Simulation summary

| Crystal | Space group | Method | Result |
|---|---|---|---|
| Sr2CuO2Cl2 | I4/mmm | DFT (r2SCAN) | total magnetic moment per atom 0.00 Bohr magnetons per atom |
| EuSiF6 | P-31c | DFT (r2SCAN) | mass per unit volume 4.46 g/cm³; formation energy ΔE_cp relative to the most competing phases 35 meV per atom; atomisation energy per atom 5.23 eV per atom |